Calculated properties

Q: What does ωB97M-V//ωB97X-D3(BJ) give for the gas-phase dissociative electron attachment e⁻ + Se(NH2)2 → Se(NH2) + NH2⁻ (remark: not checked against measurements)?
A: The E_th (thermochemical, 0 K) is 1.62 eV.

Q: What does PBE0-D3(BJ)//ωB97X-D3(BJ) give for the gas-phase dissociative electron attachment e⁻ + GeCl3I → GeCl3 + I⁻ (remark: not checked against measurements)?
A: The E_th (thermochemical, 0 K) is -0.45 eV.

Task: estimate the r²SCAN-D4//ωB97X-D3(BJ) result for the gas-phase dissociative electron attachment e⁻ + BMe(NEt2) → B(NEt2) + CH3⁻ (remark: not checked against measurements).
Answer: E_th (thermochemical, 0 K) 3.21 eV

Q: What does B2GP-PLYP-D3(BJ)//ωB97X-D3(BJ) give for the gas-phase electron-impact dissociative ionization SnFCl2 + e⁻ → F⁺ + SnCl2 + 2e⁻ (remark: not checked against measurements)?
A: The E_th (thermochemical, 0 K) is 20.14 eV.

Task: estimate the r²SCAN-D4//ωB97X-D3(BJ) result for the gas-phase ion-pair formation e⁻ + Hacac → CH3C(CH)OH⁻ + CH3CO⁺ + e⁻ (parent molecule: acetylacetone (enol)) (remark: not checked against measurements).
Answer: E_th (thermochemical, 0 K) 10.70 eV

Q: What does ωB97M-V//ωB97X-D3(BJ) give for the gas-phase dissociative ionization e⁻ + SiH(OMe) → Si(OMe)⁺ + H + 2 e⁻ (remark: not checked against measurements)?
A: The E_th (thermochemical, 0 K) is 9.25 eV.

Task: estimate the PBE0-D3(BJ)//ωB97X-D3(BJ) result for the NSi2H6⁻ + BCl2 fragmentation channel in DEA to gaseous BCl2(NSi2H6) (remark: not checked against measurements).
Answer: E_th (thermochemical, 0 K) 2.80 eV

Task: estimate the r²SCAN-D4//ωB97X-D3(BJ) result for gas-phase C2H4⁺ formation via e⁻ + ZnCl2(C2H4) → ZnCl2 + C2H4⁺ + 2e⁻ (remark: not checked against measurements).
Answer: E_th (thermochemical, 0 K) 10.54 eV